r2SCAN gives Dy2(SO3)2(SO4)·2H2O (C2/c) (remark: 4f levels left out) a slope of E_g versus pressure of 26.3 meV/GPa, a calculated ∂E_g/∂(ln V) of -1.63 eV, a calculated hydrostatic deformation potential of the lowest direct gap (dE/d ln V) of -1.78 eV and an inverse volume compressibility of 62.2 GPa.

r2SCAN gives tetragonal Ga2Ta2Hf (P4/mbm) a lightness in the CIE L*a*b* color space of 72, a CIE 1976 a* coordinate of 1, a CIE 1976 b* coordinate of 0.00 and a chroma C* of 1.

r2SCAN predicts that monoclinic GaYO3 (C2/c) has a bulk modulus of 124 GPa.

r2SCAN gives monoclinic Cd2SrCs2O4 (C2/m) a main component V_zz of the EFG tensor at Cs of -14.0 ×10²¹ V/m², a (V_xx − V_yy)/V_zz at the Cs site of 0.65, a size of the Cs NMR quadrupolar coupling C_Q of 1.16 MHz, a highest NQR transition frequency for Cs of 0.238 MHz, a main component V_zz of the EFG tensor at Sr of 6.48 ×10²¹ V/m² and a (V_xx − V_yy)/V_zz at the Sr site of 0.41.

r2SCAN predicts that monoclinic EuSc3B4O12 (C2/c) has a minimum boron–oxygen bond distance d_min of 1.37 Å, a minimum scandium–oxygen bond distance d_min of 2.04 Å and a minimum europium–oxygen bond distance d_min of 2.40 Å.

r2SCAN gives tetragonal AuCaF4 (I4/mcm) a hull distance of 63 meV/atom, an E_coh per atom of 4.12 eV/atom, a density of 6.14 g/cm3 and a formation energy per atom including spin-orbit coupling of -2.621 eV/atom.

r2SCAN gives cubic BiZr6Sb (Pm-3) a density of states at the Fermi level of 1.35 per eV per atom.

r2SCAN gives tetragonal Pt2Rh4Zr2B (I4/mmm) a reflectance (λ = 450 nm) of 57 %, a reflectance (λ = 550 nm) of 51 %, a reflectance (λ = 633 nm) of 51 % and a reflectance (λ = 650 nm) of 52 %.

r2SCAN predicts that VCoRhZn (P4mm) has an imaginary part of the interband dielectric function at 3 eV of 25 and an imaginary part of the interband dielectric function at 5 eV of 9.3.

r2SCAN predicts that rhombohedral Rh3Fe6N (R-3m) has an E_f of -0.02 eV/atom.

r2SCAN predicts that Gd3GaO (Pm-3m) has a reflectance (λ = 450 nm) of 50 %, a reflectance (λ = 550 nm) of 56 %, a reflectance (λ = 633 nm) of 61 % and a reflectance (λ = 650 nm) of 61 %.

HSE06 predicts that cubic YbNaFr2F6 (Fm-3m) has a calculated smallest direct gap of 6.62 eV.

r2SCAN gives orthorhombic Sn3Zn8Ca3 (Immm) a (ρλ)_max (worst transport axis) of 29.1 ×10⁻¹⁶ Ω m².

r²SCAN+rVV10 predicts that trigonal Au2AcKAs2 (P-3m1) has a minimum gold–arsenic bond distance d_min of 2.60 Å, a minimum actinium–arsenic bond distance d_min of 3.30 Å and a minimum potassium–gold bond distance d_min of 3.49 Å.

r²SCAN+rVV10 predicts that monoclinic NpYSr2S6 (P2_1/c) has a net spin moment of 0.00 Bohr magnetons per atom.

r2SCAN gives tetragonal GaMg2CuS4 (I-42m) a mean energy of the filled sulfur 3p states measured from the valence band edge of -3.21 eV.